Simulation summary

Within LDA, BiSbSTeSe in Cm, #8 (remark: doubtful: it includes the strain energy of another functional's geometry) is found to have a mixing energy relative to BiSbSTe<sub>2</sub> and BiSbSSe<sub>2</sub> in the Cm structure of -8.738 meV per atom.
Within revPBE0, half-Heusler PdTiGe (biaxial ε<sub>∥</sub> = +0.75%, (110) plane) is found to have a computed energy gap of 1.6 eV.